Simulation summary

Formula, Symmetry, Method, Magnetic moment per atom [μ_B/atom]
orthorhombic GaAl3Sb3As, No. 31, r2SCAN+rVV10, 0.00
tetragonal Th3Ni3Sb4, No. 115, r2SCAN meta-GGA, 0.00